rs-CaO (16-f.u. supercell, 8 Ca replaced with Sr) (single SQS, zero stress, space group P1) was studied in r²SCAN+rVV10 (remark: not checked against measurements), where its average Sr bond length equals 2.518 angstrom, its shortest bond distance involving strontium equals 2.463 angstrom, its ECoN(Sr) equals 6, its largest strontium shift from the ideal position equals 0.04 angstrom, its average Ca bond length equals 2.447 angstrom and its shortest bond distance involving calcium equals 2.385 angstrom.